Simulation summary

| Formula | Symmetry | Case | Functional | Remark | Calculated VBM–CBM gap [eV] |
|---|---|---|---|---|---|
| rhombohedral AlCr₂YO₆ | R3 | ordering with R3 symmetry, 62% of pairs unlike | r2SCAN | not the ground state | 2.4 |
| PdPt4 | C2/m | at 4 GPa | OFR2 | - | 0.0 |